First-principles data

pyrite-type SiN₂ / DFT (r2SCAN) / in-plane strain for the best match to the GaN(0001) substrate without symmetry breaking 1.4 % / smallest commensurate supercell area on GaN(0001) with strain ≤ 2% 35 Å² / in-plane strain for the best simple symmetry-conserving match to (0001)-oriented GaN 1.4 % / lattice mismatch strain with the GaN(0001) substrate at the best simple match 1.4 %
rhombohedral BaSnF₆ (101̄0) grown on cubic Si (100) / r2SCAN+rVV10 / work of interfacial separation 0.462 J/m2 / shortest nearest-neighbor distance across the interface 1.78 Å / dipole potential step across the interface -0.982 eV
rutile-type RuO₂ (110) on a tetragonal ZnF₂ (110) substrate / r2SCAN+rVV10 with HSE06 band edges (remark: this method failed a lab check: a barrier's change between two metals on one substrate) / E_c − E_F at the interface 2.51 eV / E_F − E_v at the interface 3.65 eV
Tl₂Ge₂O₇ [C2/m, monoclinic] / DFT (r2SCAN) / V/N 13.8 Å^3/atom
interface of CdSe with CdTe (substrate: CdSe₀.₅Te₀.₅(001)) / HSE06 with spin–orbit coupling / CBO (CdTe − CdSe) 0.669 eV / VBO (CdSe − CdTe) -0.679 eV / calculated band gap E_g of CdSe 1.24 eV / calculated band gap E_g of CdTe 1.23 eV
trigonal MgCl₂ (0001) grown on tetragonal AlGaAs₂ (100) [zincblende (110)] / r2SCAN+rVV10 with HSE06 band edges / VBO (MgCl₂ − AlGaAs₂) -3.60 eV / CBO (MgCl₂ − AlGaAs₂) 1.65 eV
YScO₃ [R3c, rhombohedral] / a fit to the RPA's screening (on r2SCAN's bands) / inverse screening length 1.45 Å⁻¹
orthorhombic AlO₂H (100) grown on tetragonal ZnCN₂ (100) / r2SCAN+rVV10 / work of interfacial separation 0.554 J/m2 / shortest nearest-neighbor distance across the interface 1.85 Å / dipole potential step across the interface -1.66 eV
Cu₂Mg₁₁S₁₂ [R3̄m, rhombohedral] / DFT (r2SCAN) / G-modulus 55 GPa / tensile modulus 134 GPa
BeZnGa4SnGeP8 [P-42m], (111) surface / DFT (r2SCAN) (remark: may be polar) / E_surf 1.10 J/m2
orthorhombic InBr (010) grown on tetragonal Rb₂CaH₄ (001) / r2SCAN+rVV10 with HSE06 band edges / VBO (InBr − Rb₂CaH₄) 1.37 eV / CBO (InBr − Rb₂CaH₄) -1.75 eV
film of WSi₂ on BAs (110) / r2SCAN with HSE06 band edges (remark: this method failed a lab check: a barrier's change between two contacts on one III–V crystal; this method failed a lab check: a barrier's change between two nitrides or other such compounds on Si or Ge) / E_c − E_F at the interface 1.51 eV / E_F − E_v at the interface 0.253 eV